First-principles data

* Mg2CdZn2Se5 (space group Imm2): hybrid DFT (HSE06) length of lattice vector a 4.153 angstrom, cell length b 20.76 angstrom, c-axis lattice parameter 5.924 angstrom, mass density 4.465 g/cm3, mean nearest-neighbour distance 2.513 angstrom, minimum interatomic distance 2.471 angstrom
* tetragonal In4CuPd (100) (space group #97), 9.9-Å-thick slab: hybrid DFT (HSE06) (remark: doubtful) E_vac − E_F 3.73 eV